Task: estimate the r2SCAN+rVV10 result for wurtzite MgO with 5 Be for Mg in 16 formula units (space group P1, fully optimized lattice, most stable atomic arrangement found) (remark: not checked against measurements; the wurtzite cell's phonons weren't tested).
Answer: mean Mg–X distance (X = bonded atom) 2.005 Å, CN_eff(Mg) 4.5, mean Be–X distance (X = bonded atom) 1.659 Å and CN_eff(Be) 3.7

Q: What does HSE06 on r2SCAN geometries give for an O atom (bonded to 2 In and 1 Ga at 1.83 to 2.11 Å) in amorphous In-Ga-Zn oxide (In:Ga:Zn = 2:3:1) (defect-free, quenched sample 2) (remark: such values missed their lab check; a learned potential made the glass)?
A: The nuclear quadrupole coupling constant C_Q of ¹⁷O is 5.78 MHz.

Q: What does transition-state theory on r2SCAN+rVV10 give for one HF molecule in amorphous SiBCN with 8 at.% H (Si28B24N54C8H10 model) (at the diffusion bottleneck of one supercell, ring containing 5 Si, 4 B, 1 C and 8 N, centred 1.73 Å from the nearest atom of the undistorted network, closest approach F···H 1.79 Å) (remark: not checked against measurements; the glass is a bond-switching model; may hold only below about 10^-2 Pa; for the intact gas, which may also react with the glass; uncertain by an order of magnitude or more; a real film may be far more permeable)?
A: The log₁₀[P/(mol m⁻¹ s⁻¹ Pa⁻¹)] (that cell, dilute gas, 25 °C) is -11.8.

Task: estimate the r2SCAN+rVV10 result for a perovskite (SrTiO3)_8 cell with Sc occupying 1 and Nb occupying 1 of the Ti positions (space group P1, fully optimized lattice, most stable atomic arrangement found) (remark: not checked against measurements; functionals give different space groups).
Answer: fraction of O character at the top of the valence band 0.97, titanium character of the conduction-band-edge states 0.74, niobium character of the conduction-band-edge states 0.19 and oxygen character of the conduction-band-edge states 0.05